{"compound": "H atom elimination from PtH2 upon gas-phase electron capture to leave the PtH⁻ anion", "method": "r²SCAN-D4//ωB97X-D3(BJ)", "remark": "not checked against measurements", "thermochemical threshold energy at 0 K [eV]": 1.70}
{"compound": "Ga-doped monoclinic ZrO2 (P21/c) with Ga on 6.25% of cation sites and charge-compensating vacancies on 1.56% of O sites", "system": "coherent with the (001) plane of the polar phase at 0% biaxial strain, in its own most stable orientation, one SQS supercell (Zr30Ga2O63)", "method": "LDA", "remark": "not checked against measurements", "shortest edge of the pseudocubic cell [Å]": 5.007, "middle edge of the pseudocubic cell [Å]": 5.197, "longest edge of the pseudocubic cell [Å]": 5.236}
{"compound": "Ga-Zn-O in the amorphous phase (Ga:Zn at. ratio 2:1)", "system": "Ga atom (bonded to 4 O; to 5 O without the defect; 3.11 Å from the defect) at an O vacancy holding one H (charge -1; as H on metal; the missing O was bonded to 3 Ga; nearest metals Ga at 1.8 Å, Ga at 2.4 Å, Ga at 2.5 Å, Ga at 2.6 Å and Zn at 3.0 Å)", "method": "r²SCAN", "remark": "not checked against measurements; a learned potential made the glass; metals trap two of the electrons, and in HSE06 such forms are almost never as stable as charge +1; without the cell's charged background, about 0.2 eV higher per unit of positive charge; with the core hole its sign may differ", "initial-state Ga 1s binding-energy shift (relative to its element's mean in the defect-free film) [eV]": -0.30, "initial-state Ga 1s binding-energy shift (relative to the same atom without the defect) [eV]": -0.13}
{"compound": "HCO(ads) → CO(ads) + H(ads) on Al-terminated Al3Ta(110)", "method": "r²SCAN+rVV10//rev-vdW-DF2", "remark": "not checked against measurements", "reaction energy (each species adsorbed separately) [eV]": 0.43}
{"compound": "t-Hf0.5Zr0.5O2 (space group P42/nmc) co-doped with 12.5% La and 6.25% Ti on cation sites plus 3.12% compensating V_O per O site", "system": "no applied stress, one SQS realization with cell contents Hf13Zr13La4Ti2O62", "method": "PBEsol", "remark": "the same calculation in r2SCAN+rVV10 missed its lab check; the tetragonal cell is distorted, and is tetragonal only on average", "energy relative to the polar Pca21 phase [meV per formula unit]": -30.3}
{"compound": "initially clean Pt(111) after adsorption of 3.7 H atoms per nm²", "system": "surface unit cell of 0.80 nm²", "method": "r²SCAN+rVV10", "remark": "r2SCAN+rVV10's magnetism here may be an artefact", "mean Bader charge (added H bonded to 1 Pt) [e]": 0.04, "mean H-Pt bond length (added H bonded to 1 Pt) [Å]": 1.542}
{"compound": "zircon-type hafnium silicate", "system": "vacancy–phosphorus defect pair (V_Hf–P_Si), defect charge -1, C1 point symmetry", "method": "RPBE at r²SCAN's lattice", "remark": "further local modes may be missing", "mean distance from P to 4 O neighbours (for the defect's P) [Å]": 1.553, "bond length O-O (at the defect) [Å]": 1.500}
{"compound": "anatase TiO2", "space_group": "I41/amd", "system": "Re on Ti's site", "method": "r²SCAN with HSE06 band edges", "remark": "such peaks were too low in GaN", "emission peak if radiative (hole capture at charge +2) [eV]": 1.42}
{"compound": "gaseous Rh(MeCp)(chd)", "system": "10 Pa in 100 Pa of N2, chd: 1,3-cyclohexadiene", "method": "unimolecular rate theory on r²SCAN-D4//PBE0-D3(BJ)", "remark": "the same calculation in ωB97M-V missed its lab check on main-group rates; faster routes may be missing; the fastest channel needs a change of spin, so may be far slower", "log10 of an upper bound on the total one-step unimolecular decomposition rate in s⁻¹ (100 °C)": -28.4, "log10 of an upper bound on the total one-step unimolecular decomposition rate in s⁻¹ (200 °C)": -18.0, "log10 of an upper bound on the total one-step unimolecular decomposition rate in s⁻¹ (300 °C)": -11.2, "log10 of an upper bound on the total one-step unimolecular decomposition rate in s⁻¹ (400 °C)": -6.4, "temperature at which an upper bound on the total one-step unimolecular decomposition rate reaches 0.01 s⁻¹ [°C]": 535}
{"compound": "Hf monomer on monolayer MoS2", "method": "PBEsol", "remark": "the same calculation in r2SCAN+rVV10 missed its lab check on barriers; the adatom is metastable, as it's lower once it enters or rearranges the surface; it may sink or react before it hops; assumes that the spin changes freely along the path", "hopping diffusion barrier in the easiest direction [eV]": 0.609}
{"compound": "pristine surface of amorphous InGaZnO4", "system": "surface Zn atom (bonded to 3 O, and to Cl of the adsorbate; 1.7 Å below the adsorbate-free surface's top heavy atom) beside reacted SiCl4 (split into Cl3Si (on O and Zn) and Cl (on Ga)), at a coverage of 0.86/nm²", "method": "r²SCAN+rVV10", "remark": "one small patch, and a learned potential made the glass; other products may be lower", "shortest bond length Zn-O [Å]": 1.88, "longest bond length Zn-O [Å]": 1.98, "bond length Zn-Cl (to the adsorbate) [Å]": 2.44}
{"compound": "adsorbate-free Si(001)-(2x1)", "system": "band of the wag of SiH2 bonded to C and Ge (mixed with the rock of CH3 bonded to Si; one mode per cell) at the reacting site after the step SiH3CH3(g) → SiH2CH3* + H* (at the two atoms of one dimer (bare Si and bare Ge)), 2.4 nm² supercell", "method": "r²SCAN+rVV10", "remark": "the product may have lower forms", "share of the named motion in the band [%]": 46}
{"compound": "bond scission of adsorbed CHCHCHCCHO that gives CCHCHCCHO* and H* on iridium (111)", "method": "optB88-vdW//rev-vdW-DF2", "remark": "the same calculation in rev-vdW-DF2 missed its lab check", "activation barrier from the adsorbed reactant [eV]": 0.61}
{"compound": "AlAs (aluminum arsenide)", "system": "silicon interstitial defect", "method": "DD-RSH-CAM", "remark": "a lower state may be missing; a charge may not be stable; the guest may have taken a host atom's site; this method missed its lab check", "highest stable charge [e]": 4}
{"compound": "cerium-doped Hf0.5Zr0.5O2 in the polar Pca2_1 phase, Ce on 25% of cation sites", "system": "no applied stress, one SQS realization with cell contents Hf12Zr12Ce8O64", "method": "r²SCAN", "remark": "not checked against measurements", "Hill bulk modulus [GPa]": 205, "Hill shear modulus [GPa]": 90}
{"compound": "interstitial O near the Si(001)/Si4O5N2 interface", "system": "8.1 Å into the Si from interface 1, bonded to 2 Si at charge 0", "method": "TASK", "remark": "one site in one model; shallow levels aren't counted", "stable charge across the gap of Si [e]": 0.00}
{"compound": "single-atom Ca on a suspended graphene sheet with a 4N-substituted divacancy rim", "system": "transition-state structure for through-plane migration across the sheet", "method": "r²SCAN+rVV10", "deformation energy of the sheet [eV]": 1.48}
{"compound": "a 4-atom Co cluster on bare GaN(10-10)", "system": "lowest form found, unreacted with the surface", "method": "rev-vdW-DF2", "remark": "the same calculation in r2SCAN+rVV10 missed its lab check; the flat form isn't level", "binding energy per atom against isolated adatoms (positive if bound) [eV]": 1.08, "energy to detach one atom as an isolated adatom [eV]": 1.15, "energy per atom relative to the bulk metal [eV]": 1.54, "binding energy per atom against free atoms (positive if bound) [eV]": 3.63, "energy to split into adsorbed clusters of 2 and 2 atoms [eV]": 0.55}
{"compound": "amorphous In-Zn oxide (In:Zn = 1:2)", "system": "O atom (neighbours Zn at 2.09 Å (which has 4 O), In at 2.10 Å (5 O), In at 2.12 Å (6 O), Zn at 2.16 Å (4 O); 2.45 Å from the defect) at an O vacancy holding one H (charge -1; as H on metal; the missing O was bonded to 1 In and 2 Zn; nearest metals Zn at 1.8 Å, Zn at 2.0 Å, In at 2.2 Å, In at 3.2 Å and Zn at 3.3 Å)", "method": "HSE06 ΔSCF on r²SCAN geometries", "remark": "not checked against measurements; a learned potential made the glass; it may ionize in a larger cell; metals trap two of the electrons, and in HSE06 such forms are almost never as stable as charge +1; without the cell's charged background, about 0.2 eV higher per unit of positive charge", "core-level O 1s binding-energy shift (relative to its element's mean in the defect-free film) [eV]": 0.31}
{"compound": "wurtzite Al0.75Sc0.25N with B on 8.33% of the cation sites", "system": "stress-free, one quasi-random Al32Sc12B4N48 cell, single domain", "method": "LDA", "remark": "not checked against measurements", "piezoelectric constant e33 [C/m²]": 2.52, "piezoelectric constant e31 [C/m²]": -0.61, "piezoelectric constant e15 [C/m²]": -0.27, "piezoelectric constant e31,f of a clamped film [C/m²]": -2.03}
{"compound": "a-HfO2 with a surface OH coverage of 6.7 per nm²", "system": "bis(cyclopentadienyl)dimethylhafnium adsorbed on a full inhibitor layer of aniline (bound by aniline + OH* → C6H6N* + H2O; 4.2 per nm²), less one molecule per cell,, 1.19 nm² surface unit cell", "method": "transition-state theory on rev-vdW-DF2//r²SCAN+rVV10", "remark": "not checked against measurements; one patch of a glass that a learned potential made; with estimated vibrations", "Arrhenius activation energy of molecular desorption (250 °C) [eV]": 0.56, "log10 of the rate constant of molecular desorption in s⁻¹ (150 °C)": 11.1, "log10 of the rate constant of molecular desorption in s⁻¹ (250 °C)": 12.4}
{"compound": "Ca-doped polar orthorhombic ZrO2 (Pca2₁) with Ca on 3.12% of cation sites and charge-compensating vacancies on 1.56% of O sites", "system": "ε = -3% (biaxial), (001) film, Zr31CaO63 SQS supercell, uniform P reversal along the tetragonal-mediated path", "method": "r²SCAN+rVV10", "remark": "not checked against measurements", "switching barrier [meV per formula unit]": 37.8, "energy of the reversed state relative to the start, with the dopants left in place [meV per formula unit]": 21.0, "spontaneous polarization (half the charge switched along c) [μC/cm²]": 57.6}
{"compound": "Σ13 (431)[-111] symmetric tilt grain boundary in rock-salt MgO", "method": "HSE06", "remark": "not checked against measurements", "work of separation [J/m²]": 1.61}
{"compound": "gaseous InHF2⁺", "system": "doublet, rearranged, cation of: difluorohydridoindium", "method": "ωB97X-D3(BJ)", "zero-point energy [eV]": 0.344}
{"compound": "the gas-phase dissociative ionization e⁻ + FeBr(CO)2 → FeBr(CO) + CO⁺ + 2 e⁻", "method": "PBE0-D3(BJ)//ωB97X-D3(BJ)", "remark": "not checked against measurements; a ground state's spin is unsure", "thermochemical threshold energy at 0 K [eV]": 14.83}
{"compound": "first transition state in the aqueous cleavage of the Si-C bond of Si(OH)F2-CH2SiH3 (a cluster model of SiC or SiCO) by HF2⁻", "system": "3 further explicit waters, etchant at 1 mol/L, associative path; at this point: Si-F forms and Si-O forms", "method": "B3LYP-D4/C-PCM", "Si-C distance (bond to the leaving group) [Å]": 1.877, "magnitude of the imaginary frequency [cm-1]": 110}
{"compound": "InGaZnO4 (R3m) with Ta on 6.25% of the In sites (7.7×10²⁰ cm⁻³)", "system": "crystal with Ga and Zn in separate layers, periodic array of neutral dopants, at the undoped r2SCAN lattice, no spin-orbit coupling", "method": "r²SCAN", "remark": "not checked against measurements", "Fermi level above the conduction band edge (undoped host with as many electrons in rigid bands) [eV]": 1.415, "density of states at the Fermi level (undoped host with as many electrons in rigid bands) [per eV per cm³]": 2.2e+21}
{"compound": "a-Ga2O3", "system": "O atom (neighbours Ga at 1.82 Å (which has 4 O), Ga at 1.92 Å (5 O), Ga at 1.93 Å (6 O); 2.81 Å from the defect) at an O vacancy (charge +1; the missing O was bonded to 3 Ga; nearest metals Ga at 1.9 Å, Ga at 2.0 Å, Ga at 2.2 Å, Ga at 3.1 Å and Ga at 3.3 Å)", "method": "HSE06 on r²SCAN geometries", "remark": "not checked against measurements; a learned potential made the glass; this form is never the stable one in HSE06", "isotropic ¹⁷O hyperfine coupling [MHz]": -42.4, "principal ¹⁷O hyperfine value (smallest in size) [MHz]": -33.5, "principal ¹⁷O hyperfine value (middle in size) [MHz]": -34.1, "principal ¹⁷O hyperfine value (largest in size) [MHz]": -59.6}
{"compound": "gaseous TaF2(NH2)", "system": "name: amidodifluorotantalum", "method": "ωB97X-D3(BJ)", "Ta-F distance (center to ligand) [Å]": 1.855, "Ta-N distance [Å]": 1.940, "F-Ta-F angle [degrees]": 126, "F-Ta-N angle [degrees]": 117}
{"compound": "single cobalt adatom on a bare GaAs(110) surface", "method": "PBEsol", "remark": "the same calculation in r2SCAN+rVV10 missed its lab check on barriers; it lies within the top layers, so is no ordinary adatom; assumes that the spin changes freely along the path", "hopping diffusion barrier in the easiest direction [eV]": 0.670, "hopping diffusion barrier in the second easiest direction [eV]": 2.026}
{"compound": "CH3C(CH3)C(CH3)CH3/Ru(10-15) adsorption system", "method": "optB88-vdW//rev-vdW-DF2", "remark": "the same calculation in rev-vdW-DF2 missed its lab check on binding energies", "harmonic free energy of adsorption at 10 Pa (200 °C) [eV]": -0.57, "harmonic free energy of adsorption at 10 Pa (300 °C) [eV]": -0.28, "harmonic free energy of adsorption at 10 Pa (400 °C) [eV]": 0.00}
{"compound": "Al5Mo", "space_group": "R-3c", "system": "Al_Mo-V_Mo pair", "method": "RPBE", "remark": "not checked against measurements", "binding energy (positive if they attract) (Mo vacancy and Al on Mo's site) [eV]": 0.09}